Simulation summary

K2S (111) [Fm-3m] covered by MoSi2 (110) [I4/mmm] / r2SCAN+rVV10 (remark: this method failed a lab check: work of separation) / work of separation (WoS): 0.34 J/m^2
amorphous Sc2O3 on InGaAs2 / r2SCAN with hybrid band edges, after melting in r2SCAN (remark: this method failed its lab check) / conduction band offset (CBO, barrier for electrons): 2.383 eV / valence band offset (VBO, barrier for holes): 2.874 eV
InGaP2 (112) [P-4m2] [zincblende (110)] grown on CdSiAs2 (110) [I-42d], fit 3 / r2SCAN+rVV10 (remark: not checked against measurements) / hole barrier from InGaP2 into CdSiAs2: -0.16 eV / electron barrier from CdSiAs2 into InGaP2: 0.11 eV
crystalline Hf3ZrN4 on amorphous Al2O3 / r2SCAN with HSE06 band edges (remark: a learned potential made the glass; doubtful) / hole barrier height: 2.888 eV